DFT results

Pb6MgSe7 (I4/mmm); DFT-HSE06; ΔEf -0.69 eV/atom